silver nitrite (space group Imm2), +1.2% [100] uniaxial strain
functional: rev-vdW-DF2
harmonic average of the effective mass of holes over crystal directions: 1.669 m_0
energy relative to the unstrained structure: -0.031 meV atom⁻¹
uniaxial normal stress (compression negative): 0.187 GPa

TaCrBa4O8 (space group Cmmm)
functional: r2SCAN meta-GGA
maximum site-projected spin moment: 2.820 μB

NiPdPtRu (space group Pmmm)
functional: AM05
density of states N(E) averaged over approximately EF ± 0.2 eV: 1.498 states/eV per atom
average Fermi velocity: 2.859 10⁵ m/s

Zn2Ni5Fe3 (space group P4/mmm), under +6.75% shear between [100] and [001]
functional: DFT (PBE)
density of states N(E) averaged over approximately EF ± 0.2 eV: 0.598 states/eV per atom
electron spin polarization in an energy window around EF: -37.89 %
maximum site-projected spin moment: 2.679 μB
energy relative to the unstrained structure: 18.91 meV atom⁻¹
shear stress: 7.692 GPa

MoWS2Te2, freestanding sheet
functional: DFT (PBE)
lattice constant a: 3.367 Å
b: 5.834 Å
average distance from each atom to its closest neighbor: 2.526 Å
vertical distance between the top and bottom atoms: 3.389 Å

TiAl (space group P-6m2), +1.6% biaxial strain in the (11-20) plane
functional: EAM (force field)
average volume per atom: 18.0 Å3/atom

Pt2GeSi (space group Pmn2_1)
functional: WC
remark: doubtful: it includes the strain energy of another functional's geometry
E_form: -0.59 eV/atom

WMo3O12, sheet
functional: r2SCAN meta-GGA
harmonic average of the effective mass of holes over crystal directions: 1.155 m_0

TiPBr (space group P-6m2), +1.5% biaxial (0001) strain at constant perpendicular cell length
functional: rVV10
remark: without LO-TO splitting
highest optical phonon frequency at Γ: 412 cm^-1

akimotoite (magnesium metasilicate), (0001)-plane biaxial strain: -1%
functional: HSE06 hybrid DFT
calculated band gap: 7.83 eV
experiment: unstrained MgSiO3 (enstatite, Pbca): band gap 8.8 eV (300 K, normal-incidence specular reflectance)

MnS2 (space group Pnnm), -0.75% uniaxial strain along [100]
functional: DFT (PBE)
net magnetic moment μ: 0.00 μB/atom

SnTe (space group Fm-3m), on the lattice of GeTe
functional: DFT-LDA
elastic constant C11: 278.6 GPa
elastic constant C12: 19.90 GPa
elastic constant C44: -1.15 GPa
G_Hill: 30.55 GPa
Young's modulus E in the Hill approximation: 83.05 GPa
Poisson's ratio (Voigt–Reuss–Hill average): 0.359